When Li3N (P6/mmm) is measured, the formation enthalpy is -164.6 kJ/mol (298 K). When β-lithium nitride is calculated with PBEsol+D3(BJ), the formation energy per atom is -0.51 eV atom⁻¹.

When Ag2BaSi2 (I4/mmm, no. 139) ((110) biaxial strain, ε = +2%) is calculated with PET-OMat-S (machine-learned potential), the strain energy is 5.770 meV/atom and the ⟨σ∥⟩ (tension positive) is 2.076 GPa.

When Ag2AsOF5 (Imm2, no. 44) is calculated with DFT (r2SCAN), the cell parameter a is 6.197 Å, the lattice parameter b is 7.874 Å, the cell length c is 6.276 Å, the volumetric mass density is 4.356 g/cm3 and the average nearest-neighbor distance is 1.854 Å.

We ran SOGGA11 on Na3BrF2 (P-3m1, no. 164) and found that its lowest ω_opt(Γ) (< 0 if imaginary) is 67.54 cm^-1.

We ran PBEsol+DMFT on HfCrAs2 (P-3m1, no. 164) and found that its computed electronic band gap is 0.00 eV.

We ran DFT-PBEsol on In5Sn (Cmmm) (remark: without LO-TO splitting) and found that its highest optical phonon frequency at Γ is 111 cm^-1.

We ran vdW-DF3-opt2 on MgGa2Se4 (I-4) and found that its formation energy per atom is -0.77 eV atom⁻¹.

When Ag3RuSc4 (P4/mmm, no. 123) is calculated with DFT (r2SCAN), the phonon-limited in-plane resistivity ρab at 300 K is 20.57 μΩ-cm, the phonon contribution to the c-axis resistivity at 300 K is 16.06 μΩ-cm, the electron-phonon mass enhancement parameter λ is 0.328 and the mean free path le of conduction electrons at 300 K is 6.425 nm.

When AlCrH6 (R-3, no. 148) is calculated with BEEF-vdW, the maximum site-projected spin moment is 2.964 μB.

We ran DFT (r2SCAN) on Ga2In2N3As (Pmm2, no. 25) and found that its computed electronic band gap is 0.00 eV.

When Bi2SO6 (C2/c, no. 15) is calculated with r²SCAN+D3(BJ), the hole effective mass (harmonic mean over directions) is 1.332 m0.

When IrAlO4 (I41md) is calculated with DFT (r2SCAN) (remark: doubtful), the phonon-limited in-plane resistivity ρab at 300 K is 26.75 μΩ-cm, the phonon contribution to the c-axis resistivity at 300 K is 60.45 μΩ-cm, the electron-phonon mass enhancement parameter λ is 0.128 and the mean free path le of conduction electrons at 300 K is 11.76 nm.

When Cu3Au-type Pt3Sn is calculated with TM, the computed electronic band gap is 0.00 eV.

We ran r²SCAN+D3(BJ) on Pt2Sn3S8Se2 (P3m1, no. 156) (uniaxial [11-20] strain of -1.5%) and found that its lowest ω_opt(Γ) (< 0 if imaginary) is 13.77 cm^-1.

We ran r²SCAN+D3(BJ) on Mo2O2Br7Cl (P1) and found that its average nearest-neighbor distance for bromine atoms is 2.458 Å.

We ran hybrid DFT (HSE06) on SnRbAs (P3m1, no. 156) and found that its bulk modulus K is 27 GPa.

We ran MACE-MPA-0 (machine-learned potential) on GaInMg3O6 (R3m, no. 160) (remark: without LO-TO splitting) and found that its highest optical phonon frequency at Γ is 607 cm^-1.

When Al4Se3S3 (Cm) (-1% uniaxial strain along [001]) is calculated with PET-OMAD-S+D3(BJ) (machine-learned potential) (remark: without LO-TO splitting), the highest optical phonon frequency at Γ is 501 cm^-1.

We ran optPBE-vdW on MgZnSe2 (R3m) (+1.5% biaxial strain in the (0001) plane) and found that its mean atomic volume is 26.0 Å³ per atom.

When Cu4AuEr (F-43m, no. 216) ((001) biaxial strain, ε = -1.2%) is calculated with DFT-PBEsol, the magnetic moment is 0.42 μB per atom.

When InTl2CsBr4 (P2/m, no. 10) (constrained to the RbTl2InBr4 lattice) is calculated with DFT (r2SCAN), the average nearest-neighbor distance is 3.314 Å and the ⟨d⟩ from the Cs site to its 6 NNs is 3.467 Å.

We ran MACE-MPA-0 (machine-learned potential) on CoNiTa (P63/mmc, no. 194) and found that its elastic stiffness c44 is 50.73 GPa, its Poisson's ratio (Hill) is 0.375, its longitudinal sound speed in the polycrystalline material is 5.240 km s⁻¹, its transverse sound velocity vt of the polycrystalline aggregate is 2.344 km s⁻¹ and its Debye temperature from elastic wave velocities is 334.4 K.

We ran HSE06+D3(BJ) on TaB2F8 (C2/m, no. 12) (constrained to the VB2F8 lattice) and found that its computed electronic band gap is 0.00 eV.

We ran MACE-MPA-0 (machine-learned potential) on Ga4Co3Fe (P4/mmm, no. 123) (remark: without LO-TO splitting) and found that its highest optical phonon frequency at Γ is 225 cm^-1.